Calculated properties

Ac2BiI2 (space group P-3m1) | rev-vdW-DF2 | net spin moment 0.0 μB per atom
Rb2Ta3SnSb4 (space group R-3m), (0001) surface plane | r²SCAN+rVV10 | workfunction 1.7 eV
SnO(SO4) (space group C2/c) | HSE06 | calculated band gap 4.9 eV
3-fold coordinated VO in polar-phase HfO2 for Δμ(O) = −2 eV | VASP (PBEsol, Makov-Payne) | thermal ionization energy of the first trapped electron 1.85 eV | defect relaxation energy for the first captured electron 1.01 eV | E_opt of the first trapped electron 2.86 eV | correlation energy (U) 0.431 eV | binding energy Eb 0.000 eV
NdLuO2Se (space group Pnnm) | r2SCAN | shear modulus 59 GPa | Young modulus 151 GPa
TbFe2Si2 (space group I4/mmm) | PBEsol | mean atomic volume 15 Å^3/atom
K2NiF4-type Sr2CoO4 | r2SCAN | crystal density 5.54 g/cm3 | energy above the convex hull of competing phases 18 meV per atom | cohesive energy Ec 5.11 eV atom⁻¹ | electronic DOS g(EF) 0.29 per eV per atom
delafossite AgScO2 (space group R-3m) | HSE06 | calculated smallest direct gap 4.16 eV | crystal density 5.54 g/cm3 | energy above the convex hull of competing phases -28 meV per atom
LiCaH3 (space group P4/mbm) | r2SCAN | net spin moment 0.0 μB per atom
Rh2BeH2 (space group I4/mmm), (001) surface | PBE | workfunction 5.6 eV
SmLu2Pd2 (space group Cmmm) | r2SCAN | crystal density 10.19 g/cm3 | energy above the convex hull of competing phases 23 meV per atom | electronic DOS g(EF) 0.63 per eV per atom
NiB (space group Cmcm), (010) surface, no spin | r2SCAN | specific surface energy 2.0 J m-2
SiO2 (silicon dioxide) (space group P3121) | r²SCAN+rVV10 | crystal density 2.71 g/cm3 | cohesive energy Ec 6.56 eV atom⁻¹; vs measured: density = 2.65 g/cm³ (β-quartz (low-temperature, trigonal), 298 K), cohesive energy = 1857 kJ/mol (α-quartz, 298 K, atomisation enthalpy at 25 °C)
Ge: the Ge(001) surface with 1 Cl, 1 Ge, 1 S and 2 H added, structure d47fb9 | Our DFT code (PBEsol) | energy relative to the starting structure -2.50 eV
Sr3MgV2O9 (space group P-3m1), compare: mixture | PBE | volume per atom (PBE) 11.93 Å^3/atom | energy of formation calculated with the PBE functional -2.728 eV atom⁻¹
InCl (space group P4/nmm) | r²SCAN+rVV10 | crystal density 4.39 g/cm3 | energy above the convex hull of competing phases 34 meV per atom | cohesive energy Ec 2.96 eV atom⁻¹; vs measured: InCl (P213): cohesive energy = 2.95 eV per atom; InCl (phase not stated): density = 4.19 g/cm³ (cubic)
aluminum-doped 4H-SiC with a doping concentration of 10^20.3 cm⁻³, grown at 1200 °C and anion share 0.9 | Our DFT code (r²SCAN) | log10 of the hole concentration in cm⁻³ 20.11 | log10(compensating charge concentration [cm^-3]) 16.25 | dopant supersaturation 0.601 eV
Cs3Sb2I9 (cesium antimony iodide) (space group P-3m1) | HSE06 | calculated smallest direct gap 1.86 eV
ZnTe, doped with 10^17.9 cm⁻³ P, grown at 650 °C with anion share 0.45 | Our DFT code (r²SCAN) | log10 of the hole concentration in cm⁻³ 17.80 | acceptor ionization energy 0.0447 eV | dopant supersaturation -0.664 eV
Ni2TiAl (space group P63/mmc), (10-10) surface, no spin | r2SCAN | specific surface energy 2.4 J m-2
PbThF6 (space group P-6m2) | HSE06 | calculated band gap 5.9 eV
Ra3CoScO6 (space group Cmcm) | r2SCAN | net spin moment 0.0 μB per atom
BaMg2Pb2 (space group I4/mmm), (103) surface plane | r2SCAN | specific surface energy 0.4 J m-2
Si: silicon with 1 B added and 3 Si removed, structure f8b900 | Our DFT code (PBEsol) | energy relative to the starting structure -1.61 eV
LaPaF8 (space group P422) | r2SCAN | net spin moment 0.0 μB per atom
1T-zirconium ditelluride | r²SCAN+D4 | net spin moment 0.0 μB per atom
BaAcGaO4 (space group I4mm) | r2SCAN | bulk modulus 135 GPa
CsBaSrPt (space group P3m1), (0001) surface | r²SCAN+rVV10 | specific surface energy 0.2 J m-2
Ta2Sb (space group P4/nmm) | r2SCAN | ΔEf -0.1 eV atom⁻¹
LaAgSi (space group I41md) | r²SCAN+rVV10 | crystal density 6.46 g/cm3 | energy above the convex hull of competing phases 53 meV per atom | cohesive energy Ec 4.64 eV atom⁻¹ | electronic DOS g(EF) 0.71 per eV per atom
Lu2Os2I (space group P-6m2) | r2SCAN | ΔEf -0.6 eV atom⁻¹
NaHgF3 (space group R3c) | the study of doping limits (r²SCAN, against HSE06's band edges) | p-type Fermi-level pinning energy above the valence-band maximum 0.53 eV | CBM energy minus n-type Fermi-level pinning energy 0.52 eV